With r2SCAN, we obtain for hexagonal Ti3FeCu2Al3 [P-62m, No. 189] a quadrupole coupling size (Al) of 4.94 MHz and a highest NQR line (Al) of 1.41 MHz. Calculations on monoclinic K2LiInBr6 [P2_1/c, No. 14] with r²SCAN+rVV10 yield a quadrupole coupling size (Li) of 0.012 MHz, a highest NQR line (Li) of 0.007 MHz, a field gradient Vzz (In) of 1.04 ×10²¹ V/m², a field gradient's asymmetry (In) of 0.25, a quadrupole coupling size (In) of 19.4 MHz and a highest NQR line (In) of 3.22 MHz. With r²SCAN+rVV10, we obtain for tetragonal BiThTe [P4/nmm, No. 129] a quadrupole coupling size (Th) of 618 MHz, a highest NQR line (Th) of 185 MHz, a field gradient Vzz (Te) of -8.22 ×10²¹ V/m² and a field gradient's asymmetry (Te) of 0.00. With r2SCAN, we obtain for triclinic LiBiBO3 [P-1, No. 2] a quadrupole coupling size (Bi) of 1252 MHz, a highest NQR line (Bi) of 207 MHz, a field gradient Vzz (B) of 3.01 ×10²¹ V/m², a field gradient's asymmetry (B) of 0.08, a quadrupole coupling size (B) of 2.95 MHz and a highest NQR line (B) of 1.48 MHz. Calculations on monoclinic KScI4 [C2/c, No. 15] with r²SCAN+rVV10 yield a quadrupole coupling size (Sc) of 5.17 MHz and a highest NQR line (Sc) of 1.09 MHz. With r²SCAN+rVV10, we obtain for triclinic C7H8CuIN2O [P-1, No. 2] a quadrupole coupling size (O) of 12.7 MHz, a highest NQR line (O) of 3.52 MHz, a field gradient Vzz (I) of -19.4 ×10²¹ V/m², a field gradient's asymmetry (I) of 0.98, a quadrupole coupling size (I) of 322 MHz and a highest NQR line (I) of 85.5 MHz. Calculations on trigonal SrIn2GeSi [P3m1, No. 156] with r2SCAN yield a quadrupole coupling size (Ge) of 2.50 MHz, a highest NQR line (Ge) of 0.416 MHz, a field gradient Vzz (Si) of -0.93 ×10²¹ V/m² and a field gradient's asymmetry (Si) of 0.00. With r2SCAN, we obtain for trigonal BaCu2Se2 [P-3m1, No. 164] a quadrupole coupling size (Cu) of 7.92 MHz, a highest NQR line (Cu) of 3.96 MHz, a field gradient Vzz (Se) of -3.45 ×10²¹ V/m² and a field gradient's asymmetry (Se) of 0.00. With r2SCAN, we obtain for BaTaRuAs2 [I-4m2] a quadrupole coupling size (Ta) of 1587 MHz, a highest NQR line (Ta) of 340 MHz, a field gradient Vzz (Ru) of 9.52 ×10²¹ V/m², a field gradient's asymmetry (Ru) of 0.00, a quadrupole coupling size (Ru) of 106 MHz and a highest NQR line (Ru) of 31.8 MHz. Calculations on hexagonal ThNiAl [P-62m, No. 189] with r2SCAN yield a quadrupole coupling size (Al) of 2.18 MHz and a highest NQR line (Al) of 0.579 MHz. With r2SCAN, we obtain for Zr2TiAgO [P4/mmm] a quadrupole coupling size (O) of 1.11 MHz and a highest NQR line (O) of 0.334 MHz. With r2SCAN, we obtain for tetragonal VCrRh2 [P4/mmm, No. 123] a quadrupole coupling size (Cr) of 6.18 MHz, a highest NQR line (Cr) of 3.09 MHz, a field gradient Vzz (Rh) of 4.37 ×10²¹ V/m² and a field gradient's asymmetry (Rh) of 0.24. Calculations on monoclinic RbBiO2 [C2/c, No. 15] with r2SCAN yield a quadrupole coupling size (Bi) of 659 MHz, a highest NQR line (Bi) of 102 MHz, a field gradient Vzz (O) of 8.00 ×10²¹ V/m², a field gradient's asymmetry (O) of 0.41, a quadrupole coupling size (O) of 4.95 MHz and a highest NQR line (O) of 1.44 MHz. With r2SCAN, we obtain for orthorhombic CaBi2NpO8 [Cmmm, No. 65] a quadrupole coupling size (Bi) of 249 MHz and a highest NQR line (Bi) of 41.0 MHz. Calculations on monoclinic C5H9Cl5MoNO2 [P2_1, No. 4] with r²SCAN+rVV10 yield a quadrupole coupling size (Mo) of 9.17 MHz and a highest NQR line (Mo) of 2.74 MHz. Calculations on orthorhombic Cu2NiGeO4 [Fmm2, No. 42] with r²SCAN+U yield a quadrupole coupling size (Ni) of 35.1 MHz, a highest NQR line (Ni) of 17.8 MHz, a field gradient Vzz (Ge) of 2.44 ×10²¹ V/m², a field gradient's asymmetry (Ge) of 0.87, a quadrupole coupling size (Ge) of 11.6 MHz and a highest NQR line (Ge) of 1.81 MHz. Calculations on tetragonal Ca2Ir3ZnSi4 [P-4m2, No. 115] with r2SCAN yield a quadrupole coupling size (Zn) of 5.84 MHz and a highest NQR line (Zn) of 1.75 MHz. Calculations on PdGa6Al [C2/m] with r2SCAN yield a quadrupole coupling size (Al) of 5.01 MHz and a highest NQR line (Al) of 1.45 MHz. With r2SCAN, we obtain for tetragonal ordered Ba0.5Sr0.5In [P4/mmm, No. 123] a quadrupole coupling size (Sr) of 18.2 MHz, a highest NQR line (Sr) of 3.03 MHz, a field gradient Vzz (In) of -1.62 ×10²¹ V/m², a field gradient's asymmetry (In) of 0.00, a quadrupole coupling size (In) of 30.2 MHz and a highest NQR line (In) of 5.04 MHz. With r²SCAN+rVV10, we obtain for CsLi2I3 [Cmcm] a quadrupole coupling size (Li) of 0.052 MHz and a highest NQR line (Li) of 0.029 MHz. With r²SCAN+U, we obtain for monoclinic Sr2PuRuO6 [P2_1/c, No. 14] a quadrupole coupling size (Ru) of 150 MHz and a highest NQR line (Ru) of 44.7 MHz. Calculations on trigonal Rb3KCu2F9 [P-3m1, No. 164] with r2SCAN yield a quadrupole coupling size (Cu) of 72.0 MHz and a highest NQR line (Cu) of 36.0 MHz. Calculations on tetragonal Sr2H2Po [I4/mmm, No. 139] with r2SCAN yield a quadrupole coupling size (H) of 0.0036 MHz, a highest NQR line (H) of 0.0027 MHz, a field gradient Vzz (Po) of 15.0 ×10²¹ V/m² and a field gradient's asymmetry (Po) of 0.00. Calculations on monoclinic KBBr3 [P2_1/c, No. 14] with r²SCAN+rVV10 yield a quadrupole coupling size (B) of 2.30 MHz and a highest NQR line (B) of 1.15 MHz.